Calculations on the (Cl$_{C}$ + O$_{i}$) complex in 4H-SiC (4H polytype, charge 0, spin 1/2, on the quasi-cubic site of C, about Cs symmetry, nucleus: Cl with 2 Si at 2.10 to 2.21 Å and 1 O at 2.29 Å, part of the defect, 2.21 Å from the atom with the most spin) with PBEsol on HSE06 geometries (remark: the isotropic part lacks core polarization; in a test radical the isotropic part was over 25% off the all-electron value) yield an isotropic part of the ³⁵Cl hyperfine interaction of 85.1 MHz and a b(³⁵Cl) (with A∥ = a + 2b) of 0.38 MHz.